Calculated properties

When substitutional niobium on the germanium site in Ge$_4$SeS$_3$ (No. 2) (ordered compound, not a random alloy, Wyckoff site 2i, 3 × S at d$_{avg}$ = 2.44 Å) is calculated with r²SCAN+rVV10 with HSE06 band edges (remark: less sure for a partly filled d or f shell; a charge may not be stable), the transition level above valence band (+2/+1) is 0.10 eV, the transition level below conduction band (+2/+1) is 1.51 eV, the transition level above valence band (-1/-2) is 1.44 eV and the transition level below conduction band (-1/-2) is 0.17 eV.

When a Hf atom (bonded to 6 O at 1.99 to 2.21 Å and 1 Cl at 2.64 Å; bonded to the added Cl; 2.3 Å into the amorphous HfO2 from the interface) at an O dangling bond (backed by two Hf) with Cl in place of the O (charge 0; 0.9 Å into the amorphous HfO2 from the interface) in a stack of amorphous HfO$_2$ on single-layer WSe$_2$ is calculated with HSE06 ΔSCF on HSE06+D3(BJ) geometries (remark: atoms' shifts narrowly missed their lab check; one small model of the interface; the frozen core made Hf's shifts 21% too large in test molecules), the core-level Hf 4f binding-energy shift (relative to the mean line inside the amorphous HfO2 without the defect) is -0.10 eV.

When V_O defect in the interface region of HfO$_2$ on Ge(001) (0.4 Å into the amorphous HfO2 from interface 1, the upper (001) face of Ge against HfO2, total charge +2, reaction: H in the O vacancy + H on a nearby anion → the vacancy + H2) is calculated with r²SCAN + transition-state theory with a kT/h prefactor (remark: one path at one site in one model; not checked against measurements), the log10 of the zero-point-corrected forward rate per second (at 125 °C) is -7.5, the log10 of the zero-point-corrected forward rate per second (at 400 °C) is 1.1, the log10 of the zero-point-corrected reverse rate per second (at 125 °C) is 2.0 and the log10 of the zero-point-corrected reverse rate per second (at 400 °C) is 6.7.

When the gas-phase proton-transfer reaction GeH$_4$ + CH$_3$C(O)OH → GeH$_3$OC(CH$_3$)(O) + H$_2$ is calculated with transition-state theory with Eckart tunneling on ωB97M-V//ωB97X-D3(BJ) (remark: this method missed its lab check on rates), the log10 of the rate constant in cm³ molecule⁻¹ s⁻¹ (100 °C, high-pressure limit) is -34.2, the log10 of the rate constant in cm³ molecule⁻¹ s⁻¹ (200 °C, high-pressure limit) is -29.7, the log10 of the rate constant in cm³ molecule⁻¹ s⁻¹ (300 °C, high-pressure limit) is -26.8 and the log10 of the rate constant in cm³ molecule⁻¹ s⁻¹ (400 °C, high-pressure limit) is -24.7.

We ran r2SCAN meta-GGA on substitutional silver on the silicon site in quartz (SiO$_2$) (No. 154) (spin magnetic moments of 1 and 0 μB in charge states 0 and -1, respectively) and found that its mass-weighted displacement ΔQ between the charge states (0/-1) is 6.83 amu^½ Å and its largest displacement of an atom between the charge states (0/-1) is 0.50 Å.

When Te-doped 2H-WSe$_2$ (P63/mmc) with 1% of Se sites substituted (3.2×10²⁰ cm⁻³) (bulk layered solid, periodic dopant array in the neutral charge state, lattice constrained to that of the undoped solid (r2SCAN+rVV10)) is calculated with r²SCAN+rVV10 (remark: not checked against measurements), the mean linear lattice strain if the cell were freed is 0.098 %, the lattice strain along c if the cell were freed is 0.166 %, the lattice strain perpendicular to c if the cell were freed is 0.064 %, the linear lattice strain per dopant density is 3.04 Å³ and the calculated change in the band gap from the dopants' lattice strain alone is 0.007 eV.

When the band of the antisymmetric C-H stretch of CH3 bonded to C (2 modes per cell) at the reacting site after the step Pt(MeCp)Me3 → Pt(MeCp)Me2* + Me* on ruthenium(0001) carrying a quarter monolayer of oxygen in hcp hollows, (2×2) (supercell cross-section 1.0 nm²) is calculated with DFT (PBEsol) (remark: the product may have lower forms), the mean length of the stretching bonds is 1.103 Å.

When the band of the antisymmetric N-H stretch of weakly hydrogen-bonded NH2 bonded to Si (one mode per cell) at the reacting site after the step N-H* + SiMe3(NMe2) → N-SiMe3* + HNMe2 on 2×1-reconstructed (100) face of silicon with each row consisting of identically oriented NH$_2$–Si–Si–H dimers (supercell cross-section 1.2 nm²) is calculated with DFT (PBEsol) (remark: not checked against measurements; the product may have lower forms), the infrared intensity (per cell, field normal to the surface) is 4.2 km/mol.

When an O atom (bonded to 3 Ga at 1.80 to 1.93 Å) in a-In–Ga–Zn–O with cation ratio In:Ga:Zn = 1:4:1 (pristine structure from quench run 7) is calculated with r²SCAN with semicore states (remark: such values missed their lab check; a learned potential made the glass), the quadrupole coupling C_Q of ¹⁷O is 5.40 MHz.

When a Sb adatom on Ti(0001) is calculated with DFT (PBEsol) (remark: the same calculation in r2SCAN+rVV10 missed its lab check on barriers; the program warned about an electronic state), the hopping diffusion barrier in the easiest direction is 0.087 eV.

When the Ta$_2$O$_5$ model cluster TaO(OH)$_2$-OTaO(OH)$_2$ at the first transition state of its tantalum–oxygen bond cleavage by HF in aqueous medium (1 further explicit water, etchant at 1 mol/L, a path on which the metal first binds the new group; at this point: Ta-F forms and H transfer) is calculated with ωB97M-V/SMD//B3LYP-D4, the Ta-O Wiberg bond order (bond to the leaving group) is 0.89, the intrinsic atomic orbital charge on the central Ta is 1.99 e and the intrinsic atomic orbital charge on the leaving O is -0.81 e.

We ran r²SCAN+rVV10 on the etch step (*C)3CF + F(g) → (*C)2CF2 + *C• (F• breaking the C-C back bond) on diamond(111) with a full monolayer of F on the top C atoms, one each (0.88 nm^2 surface supercell) (remark: its electronic state is in doubt) and found that its length of the new C-F bond in the product is 1.35 Å.

We ran PBEsol on HSE06 geometries on substitutional tin on the arsenic site in GaAs (charge 0, spin 1/2, about C1 symmetry, nucleus: Ga with 3 As at 2.43 to 2.45 Å and 1 Sn at 2.65 Å, 2.65 Å from the atom with the most spin) (remark: probably depends on the cell's size; sensitive to the k-mesh) and found that its net spin on the atom (in its Voronoi cell) is 0.087 electrons.

We ran r²SCAN-D4//ωB97X-D3(BJ) on the reactant complex of the gas-phase abstraction Sc(Me-amd)3 + H → Sc(CH3NC(CH3)NCH2)(Me-amd)2 + H2 (doublet; Me-amd: N,N'-dimethylacetamidinate) (remark: not checked against measurements) and found that its enthalpy at 298 K relative to the separated reactants is -13.0 kJ/mol.

When an extra Ni atom on the S side of free-standing Janus monolayer MoSSe in the 2H phase is calculated with rev-vdW-DF2 (remark: not checked against measurements), the binding energy of the free neutral atom to the sheet (positive if bound) is 3.50 eV.

We ran r²SCAN molecular dynamics on one impact of a neutral 25 eV Ar atom on mixed NH$_2$/NH$_3$-terminated AlN(0001), 3:1 NH$_2$:NH$_3$ over the top Al atoms (along the surface normal, aiming point 0.1 Å from the uppermost Al atom, trajectory missing H 0.6 Å above the top by 0.75 Å and H 0.5 Å above the top by 0.90 Å, 0 K slab, at the instant of maximum force on the projectile) (remark: the total energy wasn't well conserved; one trajectory, not a mean) and found that its kinetic energy of the projectile is 12.49 eV.

When COOH adsorbed on Rh(111) precovered with 1.3 acac per nm² (1.57 nm² cell, acac: acetylacetonate) is calculated with rev-vdW-DF2 (remark: this method missed its lab check on clean surfaces; the clean surface's cell may differ in width), the change in adsorption energy from the clean surface (positive if weaker) is -0.23 eV.

We ran HSE06 on r²SCAN geometries on a Ga atom (bonded to 4 O; 3.87 Å from the defect) at interstitial H (charge -1; as H on metal; nearest metals Zn at 1.9 Å, In at 1.9 Å, Zn at 2.1 Å, Zn at 2.2 Å and In at 3.4 Å) in a-In–Ga–Zn–O with cation ratio In:Ga:Zn = 2:1:3 (remark: such values missed their lab check; a learned potential made the glass; usually not the lowest form at this charge; includes a lasting rearrangement of the glass) and found that its quadrupole coupling C_Q of ⁷¹Ga is 17.2 MHz.

We ran DLPNO-CCSD(T)/CBS//B3LYP-D4 plus ωB97M-V/SMD solvation on the aqueous cleavage of the Si-O bond of Si(OH)2F-OH by HF2⁻ with NH4⁺ (explicit solvation by 3 extra waters, 1 molar etchant in preassociated form, associative channel) (remark: this method missed its lab check; the change with temperature is unreliable) and found that its log10 of the Eyring rate per bond in s⁻¹ (80 °C, 1 mol/L of preassociated etchant) is 6.2.

When the surface reaction Ta(CH$_3$)$_3$Cl$_2$(a) → Ta(CH$_3$)$_2$Cl$_2$(a) + CH$_3$(a) on Al-terminated Al$_3$Ta(110) with H preadsorbed at 17.2 atoms nm⁻² (cell cross-section 1.4 nm^2) is calculated with harmonic transition-state theory on r²SCAN+rVV10//rev-vdW-DF2 (remark: the same calculation in rev-vdW-DF2 missed its lab check on clean surfaces' barriers; the surface itself rearranges; the layer rearranges into a higher form than its reference, and a lower one may exist; the search may have missed a lower arrangement of the layer; may include a further rebuilding of the surface; only an estimate, as no saddle converged; may be too fast, as any rise to the separated fragments isn't counted; DFT didn't follow the whole path), the log10 of the forward rate constant in s⁻¹ (200 °C) is 0.3, the log10 of the forward rate constant in s⁻¹ (300 °C) is 2.4 and the log10 of the forward rate constant in s⁻¹ (400 °C) is 3.9.

We ran HSE06 ΔSCF on r²SCAN geometries on the nearest metal to an H on metal at interstitial H (charge -1) in a-In–Ga–Zn–O with cation ratio In:Ga:Zn = 4:2:3 (remark: not checked against measurements; a learned potential made the glass; some sites include a lasting rearrangement of the glass; most sites probably have a lower form) and found that its scatter (1σ) of the core-level Zn 2p binding-energy shift (over 8 sites where that is Zn) is 0.19 eV.

We ran HSE06 hybrid DFT on substitutional tungsten on the hafnium site complexed with a native oxygen interstitial in ZrHfO$_4$ (No. 7) (polar orthorhombic phase, Hf and Zr in alternate (001) planes, charge +1, spin 1/2, about C1 symmetry, nucleus: Hf with 7 O at 2.02 to 2.25 Å, 3.14 Å from the atom with the most spin) (remark: hardly checked against measurements for such a metal; this charge is never the stable one; the isotropic part lacks core polarization) and found that its isotropic ¹⁷⁷Hf hyperfine coupling a is -3.39 MHz and its axial ¹⁷⁷Hf hyperfine coupling b (A∥ = a + 2b) is -0.14 MHz.

We ran r2SCAN meta-GGA on substitutional carbon on the oxygen site complexed with substitutional tungsten on the indium site in c-In$_2$O$_3$ (charge +3, on the In site with 6 O at 2.13 to 2.23 Å, atom: C with 1 O at 1.53 Å, 1 W at 1.90 Å and 2 In at 2.39 to 2.42 Å, part of the defect) and found that its Bader charge of C (ground state) is -0.58 e.

We ran optB88-vdW//rev-vdW-DF2 on breakdown of Al(C$_2$H$_5$)F already adsorbed on Al/Ru-terminated RuAl(110) into AlF* and C$_2$H$_5$* (remark: the same calculation in rev-vdW-DF2 missed its lab check) and found that its activation barrier from the adsorbed reactant is 0.19 eV.

We ran r2SCAN meta-GGA on a vacancy of Zn in zinc-blende ZnSe (F-43m) (net spin 1 μB at charge +1 and 0 μB at charge 0) (remark: the same atoms are lower as another defect; the spin is unsure; one charge would lose its carrier to a band; depends on the cell's size; such energies were too low in their lab check) and found that its vertical emission energy if radiative (electron capture at charge +1) is 1.80 eV and its vertical photoionization energy (hole release from charge +1) is 0.07 eV.

When the reaction Al(CH3)3(g) → Al(CH3)2* + CH3* (dissociative adsorption; Al(CH3)2 goes to the Sb atom and CH3 to the Ga atom) at two bonded surface atoms (bare Ga and bare Sb) on clean GaSb(110) (1.58 nm² cell) is calculated with r²SCAN+rVV10 (remark: not checked against measurements), the adsorption energy before reaction (negative if bound) is -0.84 eV and the reaction energy (from the separated reactants to the product) is -1.07 eV.

When Bi on Al sites at the Σ9 (221)[1-10] STGB in fcc Al (one Bi per 0.48 nm² of grain boundary, 0 K tensile test along the boundary normal without Poisson contraction, 80-site bicrystal, smallest width 5.6 Å, boundary separation 14 Å, strain referenced to the pristine bicrystal length, tensile positive) is calculated with DFT (PBEsol), the normal stress (at 0% strain) is -1.5 GPa and the normal stress (at 3% strain) is 1.3 GPa.

When the 7 In atoms in a-In–Ga–Zn–O with cation ratio In:Ga:Zn = 1:3:6 (pristine structure from quench run 5) is calculated with LAK on r²SCAN geometries (remark: such values missed their lab check, which had only other elements; a learned potential made the glass), the mean size of the quadrupole coupling C_Q of ¹¹⁵In (over all) is 204 MHz, the mean size of the quadrupole coupling C_Q of ¹¹⁵In (over the 3 bonded to 5 O) is 205 MHz and the mean size of the quadrupole coupling C_Q of ¹¹⁵In (over the 4 bonded to 6 O) is 203 MHz.

We ran r2SCAN meta-GGA on an O atom (bonded to 1 In and 4 Zn; to 1 In and 3 Zn without the defect; 2.89 Å from the defect) at an O vacancy holding one H (charge +1; as H on metal; the missing O was bonded to 1 In and 3 Zn; nearest metals Zn at 1.9 Å, Zn at 2.0 Å, In at 2.3 Å, Zn at 2.6 Å and Zn at 3.4 Å) in a-In-Zn-O (cation ratio In:Zn = 1:2) (remark: not checked against measurements; a learned potential made the glass; without the cell's charged background, about 0.2 eV higher per unit of positive charge; with the core hole its sign may differ) and found that its initial-state O 1s binding-energy shift (relative to its element's mean in the defect-free film) is 0.42 eV and its initial-state O 1s binding-energy shift (relative to the same atom without the defect) is -0.25 eV.

We ran r²SCAN+rVV10 on the reaction La-O + HBr → La-Br + H-O of one molecule with one La-O bond in La$_2$O$_3$ (amorphous) (for one 2.46 Å bond chosen as representative, with 7 O around the La under attack and 4 La around the leaving O, at 104°, 106° and 135° to the bond) (remark: this method missed its lab check on reaction energies; a learned potential made the glass; other bonds change too; the search is unsure in glasses with a metal; the molecule falls apart with no barrier; the attacked bond doesn't fully break; includes a lasting rearrangement of the glass) and found that its free energy of reaction (each gas at 1 bar, 25 °C) is -0.63 eV, its free energy of reaction (each gas at 1 bar, 400 °C) is -0.05 eV and its free energy of reaction (each gas at 1 bar, 900 °C) is 0.69 eV.

We ran DFT (PBEsol) on the band of the rock of CH3 bonded to Pt (the higher in wavenumber of 2 such; one mode per cell) at the reacting site after the step Pt(MeCp)Me3 → Pt(MeCp)Me2* + Me* on Mo(110) with no preadsorbed species (supercell cross-section 1.1 nm²) (remark: such values missed their lab check in r2SCAN+rVV10; other bonds also changed, which the equation doesn't show; the product may have lower forms) and found that its harmonic wavenumber is 771 cm-1.

When Rh on Sn's site in rutile SnO2 (P42/mnm) (charge 0, spin 1/2, about D2h symmetry, nucleus: Sn with 6 O at 2.06 to 2.07 Å, 3.7 Å from the atom with the most spin, mean of 4 alike) is calculated with HSE06 hybrid DFT (remark: the isotropic part lacks core polarization), the principal ¹¹⁹Sn hyperfine value (smallest in size) is 4.86 MHz, the principal ¹¹⁹Sn hyperfine value (middle in size) is 5.31 MHz and the principal ¹¹⁹Sn hyperfine value (largest in size) is 6.19 MHz.